Calculated properties

a bilayer of GaSe-type Ga2SeTe (Se-Ga-Ga-Te from the bottom) in AbbA BaaB stacking, sites lettered from the bottom, anions in capitals
functional: optB86b-vdW
remark: not checked against measurements
electrostatic potential step Δφ across the slab (vacuum above minus below): 666.4 mV
ω_shear (rigid layers): 12.0 cm-1
interlayer breathing frequency ω_LB in the rigid-layer model: 23.7 cm-1

SiBr2Cl(ads) → SiBrCl(ads) + Br(ads) on C54-TiSi2(131) (Si/Ti termination, a < b < c)
functional: rev-vdW-DF2
remark: the saddle is mainly another motion than the bond's breaking; further bonds break past the saddle
Si–Br distance in the transition state, breaking bond: 2.45 Å
modulus of the imaginary harmonic frequency of the transition structure on a rigid slab: 13 cm-1
q_ads(TS), net Bader charge: -0.61 e
zero-point energy correction to the forward activation energy: 0.00 eV

clean Si(001)-(2×1) surface, ε_xx = ε_yy = −3.0%, reaction S (adatom) + Si (top layer) → S (top layer) + Si (adatom) (incorporation of an adatom), cell cross-section 2.22 nm² parallel to the surface
functional: HSE06-D3(BJ)//r2SCAN+rVV10
remark: not checked against measurements
incorporation energy, with negative values meaning that incorporation is favored: 0.23 eV

reaction Ti(CH3)2Cp2(g) + 1/3 Si3H8(g) → TiSi(s) + 16/7 CpH(g) + 4/3 H2(g) + 4/7 CH4(g)
functional: r2SCAN+rVV10//rev-vdW-DF2
remark: this method missed its lab check, putting depositions too far uphill
ΔE_el for the reaction: 0.82 eV
free energy of reaction, ΔG_r, at 200 °C and a partial pressure of 1 bar for each gas: -1.07 eV
free energy of reaction, ΔG_r, at 300 °C and a partial pressure of 1 bar for each gas: -1.43 eV
free energy of reaction, ΔG_r, at 400 °C and a partial pressure of 1 bar for each gas: -1.79 eV

ML NbOF2 (structure type: NbOI2), antipolar form, alternate rows of cells reversed, at the polar phase's lattice
functional: r2SCAN meta-GGA
remark: not checked against measurements
total energy with respect to the polar structure: -8.2 meV per 8-atom cell

an O vacancy with added 2 H near the interface of amorphous ZrO2 on amorphous SiO2, 0.3 Å into the amorphous ZrO2 from interface 1
functional: TASK
remark: one site in one model; the glass itself may hold the carrier; the same calculation in HSE06 missed its lab check
ε(0/-2) − E_VBM, a-ZrO2: 4.11 eV

A-La2O3, Cr atom occupying a La lattice site (CrLa), M_tot = 1 μ_B at q = +2, M_tot = 2 μ_B at q = +1
functional: HISS
remark: such values missed their lab check
vertical emission energy for radiative electron capture at charge state +2: 3.12 eV
vertical photoionization energy for electron emission from charge state +1: 5.84 eV

Ta(CH3O)4(NH)*-to-Ta(CH3OH)(CH3O)3N* step on an ε-TaN(10-11) slab terminated by N atoms
functional: rev-vdW-DF2
remark: this method puts whole depositions too far uphill
Δ_rE for separately adsorbed species: 0.52 eV

Co(CO)4* → Co(CO)3* + CO* on the Co/Si-terminated CoSi(100) surface with 20.5 preadsorbed Co atoms/nm², 1.17 nm² of surface per periodic cell
functional: RPBE//rev-vdW-DF2
E_TS relative to the gas-phase reactant: -2.20 eV

amorphous Ga-Zn oxide (Ga:Zn = 2:1), O atom (bonded to 2 Ga and 1 Zn; 3.24 Å from the defect) at an O vacancy (charge 0; the missing O was bonded to 2 Ga and 2 Zn; nearest metals Zn at 1.6 Å, Zn at 1.6 Å, Ga at 1.9 Å, Ga at 2.5 Å and Ga at 3.5 Å)
functional: r2SCAN meta-GGA
remark: such values missed their lab check; a learned potential made the glass
C_Q (e²qQ/h) of ¹⁷O: 5.22 MHz
EFG asymmetry parameter η: 0.67

sublimation Al2(C5H10N)2(Me)4(s) → Al2(C5H10N)2(Me)4(g) (C5H10N has SMILES [NH-]C1CCCC1), molecular crystal structure, sp. gr. P41212, primitive cell containing 4 f.u.
functional: rev-vdW-DF2
remark: this method missed its lab check on differences between like compounds
Δ_subE_ZPE: -3.3 kJ mol⁻¹

bare GaN(10-10), C atom (bonded to 3 H and C) of intact adsorbed Pt(MeCp)Me3, coverage 1.01 per nm²
functional: PBEsol ΔSCF on r2SCAN+rVV10 geometries
remark: not checked against measurements; partly dissociated, with a bond stretched by over 18%; at best metastable, as a reacted form is lower
core-level C 1s binding-energy shift (relative to C bonded to 3 H and C in gaseous Pt(MeCp)Me3): -0.77 eV

hydroxylated α-Al2O3(0001) (15.3 bridging OH nm⁻²), reaction O-H* + (O)2Zr(NMe2)2* → (O)3Zr(NMe2)* + HNMe2 (later ligand exchange; following O-H* + Zr(NMe2)4 → O-Zr(NMe2)3* + HNMe2 and then O-H* + O-Zr(NMe2)3* → (O)2Zr(NMe2)2* + HNMe2; the grafted Zr is bonded to two O and one OH of the surface), calculated in a cell of 1.37 square nanometers
functional: r2SCAN+rVV10
energy of the slab's highest occupied state with respect to vacuum prior to reaction: -4.35 eV
lowest unoccupied eigenvalue of the slab prior to the step (E_vac = 0): -0.90 eV
Δμ_z per cell at the TS relative to the surface before reaction (z along the outward normal): 0.13 e Å

amorphous In-Ga-Zn-O (In:Ga:Zn = 1:1:2), Zn atom (neighbours O at 1.86, 1.89 and 1.96 Å; nearest metal Ga at 2.94 Å; 2.38 Å from the defect) at an O vacancy (charge +2; the missing O was bonded to 1 In and 2 Zn; nearest metals Zn at 2.0 Å, Zn at 2.4 Å, In at 2.7 Å, Ga at 3.1 Å and Ga at 3.5 Å)
functional: HSE06 on r2SCAN geometries
remark: such values missed their lab check; a learned potential made the glass
⁶⁷Zn quadrupolar coupling constant C_Q: 52.2 MHz
EFG asymmetry parameter η: 0.54

HfO2 [Pca21, No. 29], O–O complex (O_i–O_i), charge -1, spin 1/2, about C1 symmetry, nucleus: Hf with 7 O at 2.05 to 2.24 Å, 2.05 Å from the atom with the most spin
functional: r2SCAN on HSE06 geometries
remark: this charge is never the stable one; the electron may be partly the host's own; the isotropic part lacks core polarization
isotropic hyperfine coupling constant of ¹⁷⁷Hf: -12.1 MHz
dipolar ¹⁷⁷Hf hyperfine coupling constant T (A∥ = a_iso + 2T): -0.42 MHz

interstitial H near SiO2 on polar Al0.25Ga0.75N faces, 2.6 Å into the Al0.25Ga0.75N from interface 2, the N face, (000-1), of Al0.25Ga0.75N against SiO2, bonded to 1 N at charge +1, bonded to 3 Al at charge -1, Fermi level at the VBM of Al0.25Ga0.75N, against H2 molecules
functional: HSE06 hybrid DFT
remark: one site in one model; the H stays a proton, with its electrons on the stack's own atoms; not checked against measurements
defect formation energy E_f for q = 0: 2.18 eV

clean (100)-oriented TiN surface, surface Ti atom (bonded to H and 5 N; level with the adsorbate-free surface's top heavy atom) beside reacted BuPO3H2 (split into C4H10O3P (on Ti) and H (on Ti)), areal coverage of 0.56 per square nanometer
functional: RPBE ΔSCF on r2SCAN+rVV10 geometries
remark: its lab check passed, but had no case like this; other products may be lower
Ti 2p3/2 chemical shift referenced to the substrate's own Ti 2p3/2 line: 0.15 eV

gaseous V(vinyl)4⁺, rearranged, cation of: tetravinylvanadium
functional: ωB97M-V//ωB97X-D3(BJ)
GS spin multiplicity: 3

formation of B(CH2)(CH3)2 and OH from B(CH3)3 and a free O atom via gas-phase abstraction
functional: CCSD(T)//ωB97X-D3(BJ)
remark: the same calculation in ωB97M-V missed its lab check on activation energies
enthalpy of activation at 298 K (triplet pathway, from separated reactants): 25.1 kJ mol⁻¹

amorphous In-Zn-O with In:Zn = 1:2, O atom (bonded to 3 In and 1 Zn at 2.06 to 2.20 Å), pristine, quenched model 7
functional: LAK on r2SCAN geometries
remark: such values missed their lab check; a learned potential made the glass
C_Q (e²qQ/h) of ¹⁷O: -0.85 MHz

α-cristobalite SiO2(101) with 4.9 NH2 per nm², etch step (*O)SiF3 + HF(g) + H2O(g) → *OH + H2O(g) + SiF4(g) (HF breaking the last Si-O back bond, with H2O as the proton's relay; once the site has reacted with 2 HF), computational cell spanning 1.63 nm² in the surface plane
functional: HSE06-D3(BJ)//r2SCAN+rVV10 with a CCSD(T) cluster correction
remark: r2SCAN+rVV10 missed its lab check on barriers; a higher saddle may lie on the way; a lower path may exist; the saddle covers only a later part of the step; the saddle covers only part of the step; the surface is metastable, as it has a lower form
reverse activation barrier with respect to the adsorbed final state: 0.54 eV

α-AlF3(01-12) at its sixfold site, reaction Al(tfac)3* → Al vacancy + Al(tfac)3(g) (tfac = trifluoroacetylacetonate) at a top Al atom (originally bonded to 6 F), 1.92 nm² cell
functional: HSE06-D3(BJ)//r2SCAN+rVV10
remark: not checked against measurements; a state may be metastable
energy to desorb the etch product: 3.32 eV

Ge-substituted AlSb (F-43m, 3.12% Ge occupancy on the Sb site, 5.4×10²⁰ cm⁻³), regular array of uncharged dopant atoms, r2SCAN+rVV10-optimized cell of the undoped host, spin-orbit effects omitted
functional: r2SCAN meta-GGA
remark: not checked against measurements
VBM shift upon doping, with host-core alignment: 0.074 eV
VBM spectral weight: 99 %
Ge-projected weight of the valence-band edge: 3.4 %
doping-induced conduction band edge shift (aligned at the host cores): 0.045 eV
unfolded weight at the conduction band edge E_c: 100 %
atom-projected weight of Ge at the conduction band edge E_C: 0.6 %

monoclinic ZrO2 [P21/c, No. 14], C–Mg complex (CO–MgZr), charge -1, spin 1/2, on the O site with 3 Zr at a mean 2.09 Å, about C1 symmetry, nucleus: Zr with 6 O at 2.10 to 2.29 Å and 1 C at 2.38 Å, 2.38 Å from the atom with the most spin
functional: r2SCAN on HSE06 geometries
remark: this charge is never the stable one
C_Q(⁹¹Zr): -47.0 MHz
atomic spin population (Voronoi partitioning): 0.088 electrons

Al(N(CH3)2)I2(ads) → AlI2(ads) + N(CH3)2(ads) on D0₂₃ ZrAl3(110) (Al-terminated)
functional: optB88-vdW//rev-vdW-DF2
remark: the same calculation in rev-vdW-DF2 missed its lab check
activation energy from the adsorbed reactant: 0.64 eV
E_TS relative to the gas-phase reactant: -2.17 eV

initially bare rutile SnO2(110), after replacing 7.0 O per nm² by S, reaction O(surface) + H2S(g) → S(surface) + H2O(g), simulation cell with a 1.29 nm² cross-section parallel to the surface
functional: RPA@PBEsol//r2SCAN+rVV10
remark: not checked against measurements; sensitive to the slab's thickness
mean differential reaction energy over the range from zero to this coverage: -0.42 eV

C [Fd-3m, No. 227], Cr at a substitutional site (CrC), charge -1, spin 1/2, about D2d symmetry, nucleus: Cr with 12 C at 1.78 to 2.57 Å, part of the defect and with the most spin
functional: HSE06 hybrid DFT
remark: not checked against measurements
nuclear quadrupole coupling e²qQ/h of ⁵³Cr: -24.9 MHz
EFG asymmetry parameter η: 0.00

the reaction Pt(CH3)3(Cp)* → Pt(CH2)(CH3)2(Cp)* + H* on Si-terminated PtSi(011) (axes b < a < c) precovered with 2.5 H per nm², 1.58 nm² cell
functional: RPBE//rev-vdW-DF2
remark: the reactant is unbound in this method, so this means little
activation energy from the adsorbed reactant: 1.24 eV

O vacancy near the interface of SiO2 on strain-relaxed Si0.25Ge0.75(001), site in the amorphous SiO2 film, 0.0 Å off interface 1, CN = 2 (Si)
functional: HSE06 hybrid DFT
remark: one site in one model
net magnetic moment (spin only) in charge state -1: 1 Bohr magnetons
d(Si–Si), shortest across the vacancy in the -1 charge state: 3.99 Å
peak single-atom spin from Hirshfeld population analysis, on Si, in the -1 charge state: 0.54 Bohr magnetons

bare Au(111), band of the rock of CH3 bonded to N (mixed with the antisymmetric N-C stretch of CH3 bonded to N; the 4th highest in wavenumber of 4 such; one mode per cell) at the reacting site after the step SiMe3(NMe2) → SiMe3* + NMe2*, 1.2 nm² cell
functional: r2SCAN+rVV10
remark: not checked against measurements; the real surface's full reconstruction is left out; the product may have lower forms
infrared band strength per cell for out-of-plane polarisation: 0.0 km/mol

hydroxylated (001) surface of anatase TiO2 with 4.7 terminal OH groups per nm², Mo atom (bonded to 2 O and 2 Cl, and to O of the surface) of intact adsorbed MoO2Cl2, areal coverage of 0.78 per square nanometer
functional: HSE06 ΔSCF on r2SCAN+rVV10 geometries
remark: its lab check passed, but had no case like this; the real surface's full reconstruction is left out; its calibration, in a metal, may not carry over; less sure, as electrons probably drifted into a level that the hole pulls down; functionals disagree widely; less sure for a transition metal in a compound
Mo 3d5/2 BE (vs. E_vac of the adsorbate-free surface, one-point calibration to experiment): 239.35 eV

InGaZnO4 [P2/m], Co on Ga's site, Ga and Zn ordered in rows, charge -1, spin 3/2, about Cs symmetry, nucleus: O with 1 Co at 2.02 Å and 3 In at 2.16 to 2.19 Å, 2.02 Å from the atom with the most spin
functional: r2SCAN on HSE06 geometries
remark: in a test radical the isotropic part was over 25% off the all-electron value
isotropic ¹⁷O HFCC: -16.6 MHz
¹⁷O anisotropic HFCC A_aniso (A∥ = A_iso + 2A_aniso): -2.27 MHz